Computed values

InRu on top of a-HfO2 was studied in r²SCAN (remark: a learned potential made the glass), where its workfunction of the detached gate metal equals 4.15 eV and its unrelaxed work of separation equals 0.661 J/m2.
Within r²SCAN+rVV10 with HSE06 band edges, cubic AlAs(110) on top of rhombohedral CaPtF6(01-12) is found to have a valence band lineup (AlAs measured from CaPtF6) of 3.43 eV and a conduction band lineup (AlAs measured from CaPtF6) of 0.761 eV.
Within r²SCAN+rVV10, Zn(0001) bonded to HfSiO4(101) is found to have an equilibrium interfacial distance d_0 of 2.41 Å.
orthorhombic Pt3Ge2(100) deposited on rhombohedral BaNiF6(10-10) was studied in r²SCAN+rVV10 (remark: this method failed a lab check: work of separation), where its work of separation equals 1.04 J/m2.
WC-type ZrTe(10-10) deposited on cubic ZnAl2O4(110) was studied in r²SCAN+rVV10, where its minimum interfacial distance equals 2.29 Å and its interface dipole potential equals 0.116 eV.
ScF3 in Pm-3m was studied in r²SCAN, where its ion-clamped dielectric constant (r²SCAN) equals 2.12.
Within r²SCAN, ScHf in P-6m2 (remark: the magnetic order is undecided) is found to have a maximum local moment m_max of 0.11 Bohr magnetons, a net magnetization of 0.05 T, an absolute value of the spin polarization at E_F of 1 % and an energy by which FM order is favored over the best competing order of 2 meV per magnetic atom.
Within r²SCAN, monoclinic Nb6C5 in C2/m is found to have a D_calc of 7.62 g/cm³, a decomposition energy (negative if stable) of -66 meV/atom, an atomisation energy per atom of 7.66 eV/atom and a N(E_F) of 0.36 per eV per atom.